Simulation summary

## tetragonal ScGa2AlN4 (P-42m), Si_Al center, site fraction 1/4
DFT (PBEsol) results
lattice parameter a: 4.590 Å
c-axis length: 4.474 Å
mean dopant-site bond length (CN = 4): 1.780 Å
relative change in volume per atom: -0.444 %

## hexagonal TaWTe4 (P-6m2), Cr_W center, site fraction 1/4
rev-vdW-DF2 results
remark: doubtful
lattice parameter a: 3.602 Å
c-axis length: 13.87 Å
mean dopant-site bond length (CN = 6): 2.676 Å
relative change in volume per atom: -0.826 %

## MoN (P63/mmc), W substituting for Mo (site 1 of 2), 25% W
DFT (r2SCAN) results
lattice parameter a: 2.846 Å
c-axis length: 11.44 Å
mean dopant-site bond length (CN = 6): 2.122 Å
relative change in volume per atom: 0.488 %

## fcc Zn
DFT (PBEsol) results
lattice parameter a: 3.839 Å
ρ: 7.678 g/cm³
nearest-neighbor distance averaged over all atoms: 2.714 Å
average distance d_avg from Zn to the 12 nearest atoms: 2.714 Å
measured: Zn (hexagonal close-packed, P63/mmc): density 7.14 g/cm³

## In3Ga2AlP6 (P1), Cd substituting for In (site 1 of 2), 1 in 9
DFT (PBEsol) results
lattice parameter a: 5.620 Å
lattice parameter b: 6.950 Å
c-axis length: 8.024 Å
mean dopant-site bond length (CN = 4): 2.511 Å
relative change in volume per atom: -0.241 %

## rhombohedral Al2O3 (R-3)
DFT (PBEsol) results
lattice parameter a: 4.814 Å
c-axis length: 13.45 Å
ρ: 3.764 g/cm³
nearest-neighbor distance averaged over all atoms: 1.853 Å
minimum distance between any two atoms: 1.837 Å
measured: Al2O3 (R-3c): density 3.98 g/cm³ (ceramic, sintered)

## trigonal RuIr2Si6 (P-3m1)
DFT (r2SCAN) results
lattice parameter a: 3.986 Å
c-axis length: 9.914 Å

## orthorhombic Zn3S2Se (Imm2), Ga_Zn center (next to 2 S and 2 Se), site fraction 1/15
DFT (PBEsol) results
lattice parameter a: 3.861 Å
lattice parameter b: 11.67 Å
c-axis length: 5.471 Å
mean dopant-site bond length (CN = 4): 2.474 Å
relative change in volume per atom: 1.529 %